{"compound": "Na₂SrPbBr₆", "space_group": "R3", "method": "DFT-r2SCAN", "density [g/cm³]": 4.050, "mean distance to the nearest neighbour [Å]": 2.949, "lattice constant a [Å]": 7.566, "lattice constant c [Å]": 20.35, "mean distance from the Br site to its 4 nearest neighbours [Å]": 3.018}